{"formula": "orthorhombic ZrTa3Co2", "sg": "Fmm2, No. 42", "xc": "r²SCAN", "mean net atomic charge of Zr from Bader analysis [e]": 1.24, "mean net atomic charge of Ta from Bader analysis [e]": 0.48, "mean net atomic charge of Co from Bader analysis [e]": -1.34}
{"formula": "hexagonal BaAuSb", "sg": "P63/mmc, No. 194", "xc": "r2SCAN+rVV10", "mean net atomic charge of Ba from Bader analysis [e]": 1.36, "mean net atomic charge of Au from Bader analysis [e]": -0.81, "mean net atomic charge of Sb from Bader analysis [e]": -0.55}